Computed values

PdNiGe2 [Pmc21], (010) surface, 17.8 Å film / DFT (r2SCAN) / density of states within about 0.2 eV of the Fermi level: 0.374 states/eV per atom